Calculated properties

Q: What does RPBE ΔSCF on r2SCAN+rVV10 geometries give for a surface Ru atom (bonded to 9 Ru, and to N and Hf of the adsorbate; 0.2 Å above the adsorbate-free surface's top heavy atom; one of 2 alike) beside intact adsorbed Hf(NEtMe)4 on adsorbate-free Ru (0001) facet (surface concentration Γ = 0.63 nm⁻²) (remark: its lab check passed, but had no case like this)?
A: The EB(Ru 3d5/2) (EF = 0, calibrated to one experimental line) is 279.72 eV and the Ru 3d5/2 core-level shift with respect to the substrate line is -0.27 eV.